First-principles data

When selenium on the oxygen site (site 1 of 3) in SnSr2O4 (P4_2/ncm) (1/16 substitution) is calculated with PBEsol, the ΔE_sub is 4.71 eV.
When Ge substituting for As (site 2 of 2) in Ga6P3As2Sb (Cm) (1 in 6) is calculated with PET-MAD-S 1.6 (machine-learned potential), the ΔE_sub is 1.13 eV.
We ran rVV10 on sodium on the tantalum site (site 3 of 3) in 4Ha-TaSe2 (1/12 substitution) and found that its ΔE_sub is 1.55 eV.
We ran HSE06 on hafnium on the copper site in chalcopyrite CuBSe2 (1/8 substitution) (remark: doubtful: it includes the strain energy of another functional's geometry) and found that its ΔE_sub is 3.15 eV.